MACE-MPA-0+D3(BJ) (machine-learned potential) run on (100) K2NaSbO4 surface (I-4), 15.3 Å thick film finished: surface energy = 0.46 J/m2
DFT (LDA) run on La4BiAs2Te (P2/m), neutral Bi antisite on the Te site, pure-element reservoirs, 32-atom supercell (remark: doubtful: it includes the strain energy of another functional's geometry) finished: formation energy = 1.25 eV
HISS run on (110) Ir3Ni surface (P4/mmm), 3.8 Å thick film finished: work function = 5.80 eV
PBEsol+D3(BJ) run on AgCd2GaSe4 (Cm), (010) surface, 10.4 Å film finished: electron affinity = 4.31 eV